Computed values

Within r²SCAN+rVV10, Mn2SBr2 [P-3m1] is found to have a mass per unit volume of 4.47 g cm⁻³ and a cohesive energy per atom of 3.75 eV/atom. Within r²SCANh, Ni7O8 [Fm-3m] is found to have an electronic band gap (r2SCANh hybrid meta-GGA) of 2.04 eV and a difference between the direct and fundamental band gaps (r2SCANh) of 0.24 eV. LiCaCu3Ru3O12 [R-3] was studied in r²SCAN+U, where its bulk elastic modulus equals 175 GPa. K2BaFe6O11 [P4bm] was studied in r²SCAN+U, where its net magnetization after relaxing the spin orientations equals 0.00 T and its energy of the FM state above the lowest magnetic order (collinear or noncollinear) equals 307 meV per magnetic atom. Within r²SCAN+rVV10, the (010) surface of Mg2HgCdTe4 [Pmn21] is found to have an ionization potential of 5.8 eV. Within r²SCAN+rVV10, MgSiO2(TeO3) [Pbcn] is found to have a ΔE_f of -2.4 eV/atom. Within r²SCAN+rVV10, HfTiSe3 [P2_1/m] is found to have a ΔE_f of -1.4 eV/atom. Within r²SCAN+rVV10, Bi2FeMoO7 [Cc] is found to have an average volume per atom of 13 A^3/atom. Li2NiSi2 [P-3m1] was studied in r²SCAN, where its ΔE_f equals -0.3 eV/atom. SbAsSe3 [P3_1] was studied in r²SCAN+rVV10, where its bulk elastic modulus equals 16 GPa. Within r²SCAN+U, CuRhTiO4 [P4_122] is found to have a magnetic moment of 0.0 μ_B/atom. a Sn2Ge(310) slab [C2/m] was studied in r²SCAN, where its surface energy γ equals 0.8 J/m^2. MnFe [P4/nmm] was studied in r²SCAN, where its magnetic moment equals 0.0 μ_B/atom. RaMnFe4O8 [P31c] was studied in r²SCAN+U, where its ΔE_f equals -1.9 eV/atom. Within r²SCAN, ScCrS3 [P6322] is found to have an average volume per atom of 19 A^3/atom. Ti6AlSb [Pm-3] was studied in GGA-PBEsol, where its ΔE_f equals -0.3 eV/atom.